- hexagonal AuPt2Y3Zn3 in P-62m: GGA-PBEsol atomic volume 19.3 Å³/atom
- tetragonal Cd3MgPd18Ta2 in I4mm: MACE-MPA-0 (machine-learned potential) polycrystalline shear modulus in the Voigt-Reuss-Hill approximation 58.00 GPa, E_Hill 153.3 GPa, maximum phonon frequency at Γ (simulation cell) 229.8 cm⁻¹, excess enthalpy over a mechanical mixture of P4/mmm Mg2TaPd9 and P4/mmm Cd2TaPd9 0.564 meV per atom, ν_VRH 0.322, longitudinal wave velocity of the polycrystalline aggregate 4.412 km s⁻¹
- tetragonal PdZn8 in I4/mmm: DFT-LDA calculated energy band gap 0.00 eV
- orthorhombic As3Ga6In2Sb5 in Fmm2, Ga_In^{0} center, pure-element reservoirs, 32-atom supercell: HSE (remark: doubtful: it includes the strain energy of another functional's geometry) E_f -0.10 eV
- tetragonal MoRuV in P4/nmm: MACE-MPA-0 (machine-learned potential) (remark: without LO-TO splitting) highest Γ-point phonon frequency 269 cm⁻¹
- tetragonal InLaY2 in I-4m2: r2SCAN+SOC (remark: doubtful: it includes the strain energy of another functional's geometry) E_form -0.32 eV per atom
- monoclinic Bi5S4SbTe5 in Cm, two-dimensional crystal, thickness of 2 layers: DFT-LDA calculated E_g^dir 0.795 eV
- hexagonal S2Zr in P6_3mc, Sb_Zr center, substitution level 1/8: rVV10 (remark: doubtful: the moment doesn't fit the electron count, so bands are partly filled on this k-mesh) total magnetization of the cell 0.556 μB, maximum local spin moment 0.070 μB
- Zr3NiAuCuAl3 in P3, neutral Al vacancy, 27-atom cell, from the pure elements: r²SCAN E_f 3.12 eV
- MgAu6Zn5 in Immm, (001) surface, 13.1 Å film: GGA-PBEsol surface energy σ 1.02 J/m2
- monoclinic As4CaY2Zr in P2/m, Si_As center (next to 1 Ca, 3 Y and 2 Zr), substitution level 1/16: r2SCAN+D3(BJ)-ATM electronic density of states near the Fermi level (within about 0.4 eV) 0.216 states/eV per atom
- Sr2Zn2BiAsF2 in Imma: r²SCAN (remark: doubtful: the cell and its end members may not have kept one structure) excess enthalpy over a mechanical mixture of P4/nmm SrZnBiF and P4/nmm SrZnAsF 17.72 meV per atom
- tetragonal AlHf4P in I422, Nb_Hf center, substitution level 1/16: r2SCAN+SOC (remark: doubtful: it includes the strain energy of another functional's geometry) substitution energy 0.22 eV
- orthorhombic Ca2N3P in Cmce, (001) surface, thickness t = 5.6 Å: GW (G₀W₀@r2SCAN) calculated E_g^dir 3.854 eV
- Cd3Hg3S4Te2 in P3m1: HISS calculated largest energy gap near the Fermi level 0.244 eV, calculated HOMO-LUMO gap 0.244 eV
- hexagonal Al6FeZn2 in P-62m: PET-OMat-S (machine-learned potential) atomic volume 15.1 Å³/atom